{"formula": "trigonal ZrTa2C3", "sg": "P-3m1", "case": "neutral C vacancy (V_{C}) (next to 6 Ta), relative to the pure elements, supercell of 24 atoms", "xc": "PET-MAD-S 1.6 (machine-learned potential)", "formation enthalpy [eV]": 1.0}
{"formula": "In2Ga2SSe3", "sg": "P3m1", "case": "neutral Se vacancy (site 1 of 3), under +1% of biaxial strain in the (0001) plane (on the ordered crystal's own axes), 32-atom cell, from the pure elements", "xc": "r2SCAN+D4+SOC", "remark": "doubtful: it includes the strain energy of another functional's geometry", "formation enthalpy [eV]": 2.4}
{"formula": "RbAu", "sg": "Pm-3m", "case": "neutral Rb interstitial, 32-atom cell, Rb-rich", "xc": "PBE+D4", "remark": "doubtful: it includes the strain energy of another functional's geometry", "formation enthalpy [eV]": 1.5}
{"formula": "monoclinic Cu3TeS3Cl", "sg": "Cm", "case": "neutral S vacancy (V_{S}) (site 2 of 2), biaxially strained by +0.5% in the (11-20) plane, supercell of 32 atoms, pure-element chemical potentials", "xc": "PBE", "formation enthalpy [eV]": 1.0}
{"formula": "NbW2CN2", "sg": "P-6m2", "case": "neutral N vacancy, 24-atom cell, from the pure elements", "xc": "PET-MAD-S 1.6 (machine-learned potential)", "formation enthalpy [eV]": 2.1}
{"formula": "trigonal ordered Ga0.75Al0.25As", "sg": "P3m1", "case": "neutral Al-on-Ga antisite (Al_{Ga}) (site 1 of 3), relative to the pure elements, supercell of 32 atoms", "xc": "LDA", "remark": "doubtful", "formation enthalpy [eV]": -0.3}
{"formula": "orthorhombic TiSiO4", "sg": "Pnc2", "case": "neutral Ti vacancy (V_{Ti}), relative to the pure elements, supercell of 24 atoms", "xc": "PBE", "formation enthalpy [eV]": 14.1}
{"formula": "Sc2In2AlN5", "sg": "R3m", "case": "neutral In-on-Al antisite, 40-atom cell, from the pure elements", "xc": "PBEsol", "formation enthalpy [eV]": 2.9}
{"formula": "trigonal Co2NiSi6", "sg": "P-3m1", "case": "neutral Si-on-Ni antisite (Si_{Ni}), relative to the pure elements, supercell of 36 atoms", "xc": "PW91", "remark": "doubtful: it includes the strain energy of another functional's geometry", "formation enthalpy [eV]": 3.1}
{"formula": "hexagonal ordered Hf0.5Ti0.5N", "sg": "P-6m2", "case": "neutral interstitial N (N_{i}), relative to the pure elements, supercell of 36 atoms", "xc": "PBEsol", "formation enthalpy [eV]": 3.3}
{"formula": "monoclinic ordered InP0.4As0.4Sb0.2", "sg": "Cm", "case": "neutral In-on-As antisite (In_{As}) (site 1 of 2), relative to the pure elements, supercell of 30 atoms", "xc": "PBE", "remark": "doubtful: it includes the strain energy of another functional's geometry", "formation enthalpy [eV]": 2.4}
{"formula": "Si-XII", "case": "neutral single vacancy (V_{Si}) (site 2 of 2), biaxially strained by -1% in the (0001) plane, supercell of 32 atoms, pure-element chemical potentials", "xc": "TPSS", "remark": "doubtful: it includes the strain energy of another functional's geometry", "formation enthalpy [eV]": 2.3}
{"formula": "triclinic GaAl6PAs6", "sg": "P1", "case": "neutral Al vacancy (V_{Al}) (site 2 of 6), relative to the pure elements, supercell of 28 atoms", "xc": "SevenNet-0 (machine-learned potential)", "formation enthalpy [eV]": 2.8}
{"formula": "hexagonal TiAs", "sg": "P63/mmc", "case": "neutral As vacancy (V_{As}) (site 2 of 2), 32-site supercell, μ_Ti at the Ti-rich limit", "xc": "revTPSS", "remark": "doubtful: it includes the strain energy of another functional's geometry", "formation enthalpy [eV]": 1.8}
{"formula": "trigonal CdZn2O3", "sg": "P3m1", "case": "neutral Cd vacancy (V_{Cd}) (site 2 of 2), relative to the pure elements, supercell of 36 atoms", "xc": "revPBE", "remark": "doubtful: it includes the strain energy of another functional's geometry", "formation enthalpy [eV]": 4.4}
{"formula": "CaMg14Nb", "sg": "P-6m2", "case": "neutral Mg interstitial, 48-atom cell, from the pure elements", "xc": "PBE", "remark": "doubtful: it includes the strain energy of another functional's geometry", "formation enthalpy [eV]": 1.6}
{"formula": "trigonal InGa5N6", "sg": "P3m1", "case": "neutral N vacancy (V_{N}) (site 5 of 6), relative to the pure elements, supercell of 36 atoms", "xc": "PBEsol", "remark": "doubtful: it includes the strain energy of another functional's geometry", "formation enthalpy [eV]": 3.2}
{"formula": "monoclinic ordered Hf0.5Ti2.5WC4", "sg": "C2/m", "case": "neutral Ti vacancy (V_{Ti}) (site 3 of 3), relative to the pure elements, supercell of 32 atoms", "xc": "r2SCAN", "formation enthalpy [eV]": 8.2}
{"formula": "tetragonal HfSi4C5", "sg": "I-4", "case": "neutral interstitial C (C_{i}), relative to the pure elements, supercell of 40 atoms", "xc": "r2SCAN", "formation enthalpy [eV]": 4.5}
{"formula": "trigonal YAl2Ge2", "sg": "P-3m1", "case": "neutral Al vacancy (V_{Al}), relative to the pure elements, supercell of 30 atoms", "xc": "SevenNet-0 (machine-learned potential)", "formation enthalpy [eV]": 0.5}
{"formula": "AuAg", "sg": "R-3m", "case": "neutral Ag-on-Au antisite, 32-atom cell, Ag-rich", "xc": "MACE-MPA-0 (machine-learned potential)", "formation enthalpy [eV]": -0.1}
{"formula": "B2 TiRu", "sg": "Pm-3m", "case": "neutral Ru vacancy, 32-atom cell, Ti-rich", "xc": "r2SCAN", "formation enthalpy [eV]": 1.3}
{"formula": "orthorhombic ordered Ga0.5Al0.5N", "sg": "C222", "case": "neutral Ga-on-Al antisite (Ga_{Al}), in-plane biaxial strain of -1.5%, (110) orientation (pseudocubic {100}), 32-atom simulation cell, elemental phases as reference", "xc": "PBEsol", "formation enthalpy [eV]": 1.8}
{"formula": "orthorhombic Si4C3Ge", "sg": "Amm2", "case": "neutral Ge-on-C antisite (Ge_{C}) (site 2 of 2), relative to the pure elements, supercell of 32 atoms", "xc": "r2SCAN", "formation enthalpy [eV]": 1.5}